MgZnSi2O6 (No. 15), +2.25% shear deformation between [100] and [010] by MACE-MPA-0+D3(BJ) (machine-learned potential) => total energy per atom referenced to zero strain 1.089 meV per atom, shear component of the stress tensor 1.399 GPa
h-boron nitride, -0.5% biaxial strain parallel to (0001) by non-SCC DFTB+LJ (tight binding) (remark: doubtful) => harmonic mean of the directional hole effective masses 0.931 m₀